Simulation summary

In1.792Sc0.208O3 [Ia-3, cubic], random mixed crystal by r²SCAN => E_form -2.1 eV per atom
Hf0.5Sm0.5N [Fm-3m, cubic], random mixed crystal by r²SCAN => E_form -1.8 eV per atom
AcHBrCl [R3m, rhombohedral] by r2SCAN+rVV10 => E_form -2.0 eV per atom
TaZr3C4 [Pm-3m, cubic] by r²SCAN => E_form -0.9 eV per atom
B0.969Al0.031As [F-43m, cubic], random mixed crystal by r²SCAN => E_form -0.1 eV per atom
PrErH2Cl4 [P-6m2] by r2SCAN+rVV10 => E_form -2.1 eV per atom
Hf0.63Zr0.37Se2 [P-3m1, trigonal], random mixed crystal by r2SCAN+rVV10 => E_form -1.6 eV per atom
W0.5Fe0.5 [Im-3m, cubic], random mixed crystal by r²SCAN => E_form 0.2 eV per atom
La2GeAt2 [P-3m1, trigonal] by r2SCAN+rVV10 => E_form -1.3 eV per atom
MoTi5N6 [C2/m, monoclinic] by r²SCAN => E_form -1.7 eV per atom
SnO2 [Pbcn] by r²SCAN => E_form -1.9 eV per atom; vs measured: SnO2 (tetragonal, P42/mnm): formation enthalpy -580.7 kJ/mol (298 K)
HfSe5 [Cmcm, orthorhombic] by r2SCAN+rVV10 => E_form -0.8 eV per atom
Al0.754Ga0.246P [F-43m], random alloy by r²SCAN => E_form -0.7 eV per atom
CdGeAs1.792P0.208 [I-42d], random alloy by r2SCAN+rVV10 => E_form -0.1 eV per atom
CoBaP [P4/nmm, tetragonal] by r2SCAN+rVV10 => E_form -0.8 eV per atom
Hg0.886Zn0.114Te [F-43m], random alloy by r2SCAN+rVV10 => E_form -0.2 eV per atom